{"compound": "rearranged form of fluorinated β-Ga2O3(010), with terminal F and bridging F", "system": "recoil ejection of O from the surface, T = 0 K, cell area A = 1.37 nm², outward recoil ⊥ surface, O bound to 4 substrate Ga atoms, height −3.01 Å relative to the topmost atom", "method": "r2SCAN molecular dynamics", "remark": "not checked against measurements", "estimated outward translational energy of the desorbed O atom after a recoil of 11.9 eV [eV]": 0.71}
{"compound": "GaN", "system": "iron-arsenic pair (Fe_{Ga}–As_{N}), charge +1, spin 2, about C3v symmetry, nucleus: Ga with 4 N at 1.94 to 2.00 Å, 4.66 Å from the atom with the most spin", "method": "r2SCAN on HSE06 geometries", "remark": "may be spin-contaminated; the isotropic part lacks core polarization; in a test radical the isotropic part was over 25% off the all-electron value", "⁶⁹Ga isotropic hyperfine coupling [MHz]": 1.94, "b(⁶⁹Ga) (axial hf term, A∥ = a + 2b) [MHz]": 0.52}
{"compound": "metathesis reaction TaH(CH3O)4 + SiH4 → TaH2(CH3O)3 + SiH3OCH3 in the gas phase", "method": "transition-state theory with Eckart tunneling on PBE0-D3(BJ)//ωB97X-D3(BJ)", "remark": "not checked against measurements", "log₁₀[k∞(100 °C)/(cm³ molec⁻¹ s⁻¹)]": -19.1, "log₁₀[k∞(200 °C)/(cm³ molec⁻¹ s⁻¹)]": -18.0, "log₁₀[k∞(300 °C)/(cm³ molec⁻¹ s⁻¹)]": -17.3, "log₁₀[k∞(400 °C)/(cm³ molec⁻¹ s⁻¹)]": -16.7}
{"compound": "NH2/NH-terminated β-Si3N4(0001) (6.0 and 6.0 nm⁻², respectively)", "system": "reaction B-N-H* + AlMe3 → B-N-AlMe2* + CH4 (next cycle's ligand exchange; following N-H* + BCl3 → N-BCl2* + HCl and then N-BCl2* + NH3 → N-BCl(NH2)* + HCl and then N-BCl(NH2)* + NH3 → N-B(NH2)2* + HCl; the grafted B is bonded to one NH of the surface), cell area 1.50 nm²", "method": "HSE06-D3(BJ)//r2SCAN+rVV10", "slab ε_LUMO referenced to the vacuum level (after the step, any evolved gas removed) [eV]": -0.98}
{"compound": "CH3CH* dissociation into CH3* and CH* on Ir(100)", "method": "harmonic transition-state theory on RPBE//rev-vdW-DF2", "log10 of the rate constant of the forward reaction in s⁻¹ at 200 °C": 0.1, "log10 of the rate constant of the forward reaction in s⁻¹ at 300 °C": 2.3, "log10 of the rate constant of the forward reaction in s⁻¹ at 400 °C": 3.9, "lg(k_rev/s⁻¹) at 300 °C, site-normalised, unit coverages": -1.5}
{"compound": "AlSc", "space_group": "Pm-3m", "system": "cadmium at the aluminum position (Cd_{Al})", "method": "PBEsol on r2SCAN geometries", "remark": "not checked against measurements", "heat of solution of cadmium (references: bulk Cd and bulk Al) [eV]": 0.31}
{"compound": "a-GaZnO (Ga:Zn = 2:1)", "system": "O atom (bonded to 2 Ga and 1 Zn; 3.58 Å from the defect) at an O vacancy (charge +2; the missing O was bonded to 2 Ga and 1 Zn; nearest metals Zn at 2.6 Å, Zn at 3.0 Å, Ga at 3.1 Å, Ga at 3.2 Å and Ga at 3.6 Å)", "method": "DFT-r2SCAN", "remark": "such values missed their lab check; a learned potential made the glass", "¹⁷O C_Q [MHz]": 5.71, "η (EFG)": 0.08}
{"compound": "clean (010) face of orthorhombic NiSi (Pnma, shortest axis b)", "system": "surface Ni atom (bonded to 4 Si, and to Mg of the adsorbate; level with the adsorbate-free surface's top heavy atom) beside adsorbed MgCp2 (with a ligand detached from its metal), θ = 0.89 nm⁻²", "method": "PBEsol ΔSCF on r2SCAN+rVV10 geometries", "remark": "its lab check passed, but had no case like this; the thin slab distorts; the surface is metastable, as it has a lower form; partly dissociated, with a bond stretched by over 18%; at best metastable, as a reacted form is lower", "nickel 2p3/2 core-electron binding energy shift (ΔCEBE) from the same level in the substrate [eV]": -0.66}
{"compound": "ZrSi2", "space_group": "Cmcm", "system": "interstitial lithium atom (Li_{i})", "method": "RPBE on r2SCAN geometries", "remark": "not checked against measurements", "Li defect formation energy (reference: elemental bulk Li) [eV]": 0.90}
{"compound": "gaseous ZrEt4", "system": "name: tetraethylzirconium", "method": "G0W0@ωB97X-D3(BJ)//ωB97X-D3(BJ)", "remark": "not checked against measurements", "binding energy of the occupied level numbered 1 from the HOMO, degenerate sets counted once [eV]": 8.9, "binding energy of the occupied level numbered 2 from the HOMO, degenerate sets counted once [eV]": 12.3, "binding energy of the occupied level numbered 3 from the HOMO, degenerate sets counted once [eV]": 12.7, "binding energy of the occupied level numbered 4 from the HOMO, degenerate sets counted once [eV]": 14.2, "binding energy of the occupied level numbered 5 from the HOMO, degenerate sets counted once [eV]": 14.6, "binding energy of the occupied level numbered 6 from the HOMO, degenerate sets counted once [eV]": 15.0}
{"compound": "thermal ALD growth of RhAl (RhH(PF3)4 → Al(N(CH3)2)3 → H2) on RhAl(110) with mixed Al/Rh termination", "system": "doses: 10 Pa for 2 s then 100 Pa for 10 s then 100 Pa for 10 s, with 5 s purges", "method": "a mean-field microkinetic model on r2SCAN+rVV10//rev-vdW-DF2 (worse than guessing on published processes)", "remark": "this model missed its lab check; growth from the precursor alone may be false; saturation is unsure, as dense layers rebuild the surface; unlimited, CVD-like growth from an endless supply of gas, off the film's composition, with solid Rh2P favoured", "net GPC (Al, 200 °C) [atoms/nm²]": 0.0053}
{"compound": "monoclinic HfO2", "space_group": "P21/c", "system": "Sc on Hf's site next to interstitial Cu, in its lowest form at each charge", "method": "DD-r2SCAN", "remark": "not checked against measurements", "double donor level (2+/1+) above Ev [eV]": 1.19, "linear pressure coefficient of ε(+2/+1) − E_VBM [meV/GPa]": 1, "pressure coefficient of EC − ε(+2/+1) [meV/GPa]": 7}
{"compound": "second intermediate in the aqueous cleavage of the Si-O bond of Si(CH3)F2-OSiH3 (a cluster model of a low-k organosilicate) by HF", "system": "3 further explicit waters, etchant at 1 mol/L, associative path; at this point: adduct", "method": "B3LYP-D4/C-PCM", "Si–O(leaving group) distance [Å]": 1.976}
{"compound": "Cr_W in free-standing monolayer Janus 2H-WSSe", "method": "r2SCAN+rVV10", "remark": "not checked against measurements", "neutral formation energy with elemental references body-centred cubic chromium and tungsten [eV]": 0.75}
{"compound": "O interstitial near the SiO2/GaN(1-100) interface", "system": "5.4 Å into the GaN from interface 1, bonded to 4 Ga at charge +2, bonded to 1 Ga + 1 N at charge 0", "method": "DFT-HSE06", "remark": "one site in one model; shallow levels aren't counted; includes a wider rearrangement of the stack; the defect moves or rebonds away from this site", "equilibrium charge state with EF = E_VBM of GaN [e]": 2, "thermodynamically stable charge state at EF = E_CBM in GaN [e]": 0.00}
{"compound": "a-Al2O3 with a surface fluorine concentration of 7.2 at./nm²", "system": "etch step *AlF + *O + HF(g) + H2O(g) → *AlF-F + *O-H + H2O(g) (HF splitting its H-F bond over AlF and O, with H2O as the proton's relay), site of one Al bound at the start to F at 1.78 Å plus O at 1.80, 1.88, 1.88 and 1.88 Å, in a 1.11 nm² cell", "method": "HSE06-D3(BJ)//r2SCAN+rVV10", "remark": "not checked against measurements; a barrierless path may exist; a higher saddle may lie on the way; a lower path may exist; a surface atom is also pulled from its site; one patch of a glass that a learned potential made; one site of one small amorphous model; the saddle covers only a later part of the step; the saddle covers only part of the step; the surface is metastable, as it has a lower form", "Ea,rev (from adsorbed products) [eV]": 0.03}
{"compound": "SiH4 adsorbed on Si-terminated IrSi(011) (axes b < a < c) precovered with 2.5 CH2CHCH2 per nm²", "system": "supercell area of 1.57 nm²", "method": "r2SCAN+rVV10//rev-vdW-DF2", "remark": "the same calculation in rev-vdW-DF2 missed its lab check on clean surfaces", "binding energy to the surface (negative if bound) [eV]": -0.24}
{"compound": "LiTaO3", "space_group": "R3c", "system": "LiNbO3-type structure, in biaxial tension in (0001), equal strains in the plane, free along its normal", "method": "DFT-r2SCAN", "remark": "the structure may change to another form before the highest stress; past the first instability in r2SCAN", "average biaxial true stress at 23% equibiaxial strain [GPa]": 26.8, "average biaxial true stress at 23.5% equibiaxial strain [GPa]": 26.7, "average biaxial true stress at 24% equibiaxial strain [GPa]": 23.6}
{"compound": "bilayer of a-Al2O3 on top of a-InGaZnO4", "system": "In atom (bonded to 4 O at 2.12 to 2.16 Å and 1 S at 2.55 Å; bonded to the added S; 0.7 Å into the amorphous Al2O3 from the interface) at an O vacancy with added S (charge 0; 1.6 Å into the amorphous InGaZnO4 from the interface) in a stack", "method": "PBEsol ΔSCF on HSE06 geometries", "remark": "atoms' shifts narrowly missed their lab check; one small model of the interface; the band offset between the layers probably has the wrong sign", "indium 3d binding energy minus its average over the interior of the amorphous InGaZnO4 lacking the defect [eV]": 0.14, "initial-state term of the In 3d XPS chemical shift, measured from the mean peak position within the amorphous InGaZnO4 layer of the model without the defect [eV]": 0.12, "core-hole relaxation contribution to the In 3d chemical shift vs. the defect-free a-InGaZnO4 interior average [eV]": 0.02}
{"compound": "MgO", "system": "platinum at the magnesium position (Pt_{Mg}), charge 0, spin 1, about Oh symmetry, nucleus: Mg with 6 O at 2.10 to 2.12 Å, 2.99 Å from the atom with the most spin, mean of 12 alike", "method": "DFT-HSE06", "CQ(²⁵Mg) [MHz]": 1.74, "quadrupole asymmetry parameter": 0.20, "net unpaired spin inside the atomic Voronoi polyhedron [electrons]": -0.003}
{"compound": "pristine tungsten (110) surface", "system": "one impact of a neutral 75 eV Ar atom, normal incidence, aimed at a point 0.1 Å from the middle of the widest gap between the top atoms, trajectory passing 1.57 Å and 1.73 Å from two topmost W atoms, slab at 0 K, at peak force on the projectile", "method": "r2SCAN molecular dynamics", "remark": "one trajectory, not a mean", "instantaneous force on the projectile [eV/Å]": 156.7, "projectile distance to the closest tungsten atom [Å]": 1.32, "projectile depth coordinate measured from the host's highest atom (positive into the solid) [Å]": 1.05, "kinetic energy E_kin of the bombarding particle [eV]": 7.11}
{"compound": "bare m-ZrO2(001) surface", "system": "surface Zr atom (bonded to 5 O, and to S of the adsorbate; 0.8 Å below the adsorbate-free surface's top heavy atom) beside reacted EtSH (split into C2H5S (on Zr) and H (on O)), θ = 0.93 nm⁻²", "method": "HSE06 ΔSCF on r2SCAN+rVV10 geometries", "remark": "its lab check passed, but had no case like this; the surface is metastable, as it has a lower form; other products may be lower; less sure for a transition metal in a compound", "zirconium 3d5/2 core-electron binding energy shift (ΔCEBE) from the same level in the substrate [eV]": -0.23}
{"compound": "AlN", "system": "hydrogen-yttrium pair (H_{i}–Y_{Al}), defect charge +1, Cs point symmetry", "method": "PBEsol at r2SCAN's lattice", "H–N bond length at the defect [Å]": 1.041, "H...N separation between the hydrogen of the defect and the closest acceptor it points towards [Å]": 2.09}
{"compound": "free sheet of graphene", "system": "one impact of a neutral 50 eV Ar atom, incident along the normal, on a line that passes 1.10 Å from C at the top and 1.11 Å from C at the top, slab at 0 K, depths below the host's highest atom, negative above it", "method": "r2SCAN molecular dynamics", "remark": "one trajectory, not a mean", "projectile KE after 30.8 fs [eV]": 3.54, "projectile KE after 50.4 fs [eV]": 1.20, "projectile KE after 131.9 fs [eV]": 0.74, "projectile KE after 224 fs [eV]": 0.87, "projectile KE after 310.5 fs [eV]": 1.35, "projectile KE after 355.4 fs [eV]": 1.57}
{"compound": "additional Ta atom in F-doped silica glass (SiOF) with 7% F", "system": "net charge +3, Fermi energy at midgap, cell average over ground-state sites", "method": "r2SCAN+rVV10 on r2SCAN geometries", "remark": "not checked against measurements; the glass is a bond-switching model", "E_sol vs. bulk Ta [eV]": 7.02, "solution energy relative to an isolated Ta atom [eV]": -1.29}
{"compound": "amorphous Ga-Zn oxide (Ga:Zn = 1:1)", "system": "Zn atom (bonded to 4 O at 1.90 to 2.18 Å), defect-free, quenched sample 4", "method": "LAK on r2SCAN geometries", "remark": "such values missed their lab check; a learned potential made the glass", "zinc-67 quadrupolar coupling C_Q [MHz]": -33.6}
{"compound": "bilayer of α-In2Se3-type In2S3 (fourfold side up) on α-In2Se3-type In2S3 (fourfold side down) in AbBcA AcBbA stacking", "system": "with -2% biaxial strain applied, stacking notation starts at the bottom, capitals mark anions", "method": "rev-vdW-DF2", "remark": "not checked against measurements; a layer's own planes slip at some shifts, so it may keep its form only by symmetry", "energy measured from that of the AbBcA BaCcB stacking sequence [meV per unit cell]": 87.77, "vertical distance between the nearest atomic planes of adjacent layers [Å]": 3.653}
{"compound": "α-cristobalite SiO2(101) slab with 4.9 single Si–OH groups per square nanometer of surface", "system": "reaction In-O-H* + InMe3 → In-O-InMe2* + CH4 (next cycle's ligand exchange; following O-H* + InMe3 → O-InMe2* + CH4 and then O-InMe2* + H2O → O-InMe(OH)* + CH4 and then O-InMe(OH)* + H2O → O-In(OH)2* + CH4; the grafted In is bonded to one O and one OH of the surface), cell area 1.63 nm²", "method": "HSE06-D3(BJ)//r2SCAN+rVV10", "remark": "not checked against measurements; other bonds change too; the reference surface relaxed to a lower form; the starting fragment isn't quite the equation's", "ΔE_rxn (separated reactants → separated products) [eV]": -1.81, "relative energy of the adsorbed product state before desorption (separated reactants = 0) [eV]": -2.02, "desorption energy E_des of the gaseous product [eV]": 0.21}
{"compound": "gaseous Zn(OiPr)", "system": "name: isopropoxozinc", "method": "binary-encounter-Bethe (BEB) theory on G0W0 levels//ωB97X-D3(BJ)", "remark": "this method missed its lab check", "maximum total electron ionization cross section σ_max [Å²]": 13.7}
{"compound": "the reaction Rh(Me-amd)(CO)2* → Rh(CH3NC(CH3)NCH2)(CO)2* + H* on Rh(111) precovered with 10.2 O per nm²", "system": "1.57 nm² cell, Me-amd: N,N'-dimethylacetamidinate", "method": "r2SCAN+rVV10//rev-vdW-DF2", "remark": "the same calculation in rev-vdW-DF2 missed its lab check on clean surfaces' barriers; the slab's lower magnetic state isn't used; it binds differently on the clean surface", "ETS(covered) − ETS(clean), both relative to the gas phase [eV]": 1.93}
{"compound": "aqueous reaction HF + H5FO9Si6 (SMILES F[Si]12O[SiH]3O[SiH]4O[SiH](O3)O[SiH](O[SiH](O4)O1)O2) → H6F2O9Si6 (SMILES O[SiH]1O[SiH]2O[SiH](O1)O[SiH]1O[SiH](O2)O[Si](F)(F)O1)", "system": "undissociated species, c = 1 mol/L, pure H2O as implicit solvent only", "method": "ωB97M-V/C-PCM//B3LYP-D4", "remark": "checked against only a few measurements", "ΔG_rxn at 25 °C [kJ mol⁻¹]": -9.3}
{"compound": "outward diffusion of C at the Si-terminated MnP-type RhSi(011) surface", "system": "axes b < a < c, 1.3 C atoms/nm², from its most stable site up to 2.15 Å deep to that on the surface", "method": "BEEF-vdW + harmonic transition-state theory on rescaled rev-vdW-DF2 geometries and vibrations", "remark": "not checked against measurements; a lower route may have been missed", "common logarithm of the first-order rate constant (s⁻¹) at 200 °C": 7.9, "common logarithm of the first-order rate constant (s⁻¹) at 300 °C": 8.8, "common logarithm of the first-order rate constant (s⁻¹) at 400 °C": 9.5}